DFT results

HSE06 predicts that an O vacancy near the interface of SiO$_2$ on Si$_3$N$_4$ (0.4 Å into the amorphous Si3N4 from interface 2, at a site bonded to 2 Si) (remark: one site in one model; a metastable level; the glass itself may hold the carrier; this method missed its lab check) has a transition level above valence band of amorphous Si3N4 (+1/0) of 0.07 eV, a transition level below conduction band of amorphous Si3N4 (+1/0) of 4.37 eV, a transition level above valence band of amorphous SiO2 (+1/0) of 2.40 eV and a transition level below conduction band of amorphous SiO2 (+1/0) of 5.07 eV.